Within ωB97X-D3(BJ), gaseous GeHF2Cl (name: chlorodifluorogermane) is found to have a r(Ge-H) of 1.516 angstrom, a central atom–ligand distance d(Ge–F) of 1.717 angstrom, a r(Ge-Cl) of 2.106 angstrom, a Cl-Ge-F bond angle of 108 deg, a Cl-Ge-H bond angle of 114 deg and a F-Ge-F bond angle of 105 deg.

Within HSE06-D3(BJ)//r²SCAN+rVV10, the reaction O-H* + Mo(cht)(CO)3 → O-Mo(CO)3(cht·H)* (Mo(cht)(CO)3 = tricarbonyl(cycloheptatriene)molybdenum) on β-Si3N4(0001) with 6.0 OH and 6.0 NH per nm² (1.50 nm² cell) (remark: not checked against measurements; the slab has a lower form) is found to have a reaction energy before product desorption, relative to the separated reactants of -0.53 eV.

Within r²SCAN-D4//ωB97X-D3(BJ), the gas-phase dissociative electron attachment e⁻ + n-C4F9 → CF3CF2CF2CF + F⁻ (parent molecule: nonafluorobutyl radical) (remark: not checked against measurements) is found to have a 0 K thermochemical limit for the reaction of 1.82 eV.

Within CCSD(T)//ωB97X-D3(BJ), the gas-phase reaction NH3 + Si(OH)3(Si(OH)3) → SiH(OH)3 + Si(OH)3(NH2) (second reactant: a molecular model of an oxygen vacancy, which is an Si-Si bond; surface modeled: silica) (remark: not checked against measurements; another of the model's groups binds in the highest saddle, which may lie too low; one step's saddle wasn't found in DFT) is found to have an enthalpy of the singlet transition state for step 1 of 2 relative to the separated reactants at 298 K of 87.7 kJ mol⁻¹.

Within RPBE//rev-vdW-DF2, Mo((CH3)3CN)2 adsorbed on Si-terminated tetragonal MoSi2(112) (remark: the same calculation in rev-vdW-DF2 missed its lab check) is found to have a formation energy (reference phases: Mo(s), CH₄(g), NH₃(g), H₂(g)) of 7.37 eV.

Within r²SCAN, In-site W in InGaZnO₄ (IGZO) (space group P2/m) (with an ordered cation distribution, In sublattice site surrounded by 6 O at 2.19 Å on average, net spin moment 1 μB when the charge is +2 and 2 μB when it is +1) (remark: one charge would lose its carrier to a band; this method missed its lab check) is found to have an ε(+2/+1) − Ev of 1.79 eV and an Ec − ε(+2/+1) of 0.00 eV.

an MFM capacitor of tetragonal (P4mm) KNbO₃ (001) with its Rh-terminated RhAl(001) top and bottom electrodes shorted (single-domain KO-terminated slab, 17 cation layers thick, CsCl-type RhAl constrained to the slab's in-plane lattice, abrupt contacts) was studied in r²SCAN+rVV10 (remark: not checked against measurements; the electrode is strained by up to 5.6%; carriers spilled into the film in r2SCAN+rVV10, so barriers and fields reflect a pinned band edge, not the interface), where its through-thickness electric field in the film (positive along P, negative against it) equals -2.9 MV/cm.

Within r²SCAN+rVV10//rev-vdW-DF2, the reaction Ti(Cp)* → Ti(cyclo[CCHCHCHCH])* + H* on Si-terminated TiSi(210) (axes b < c < a) (remark: this method puts whole depositions too far uphill) is found to have a ΔE of reaction with adsorbates at infinite separation of 0.40 eV.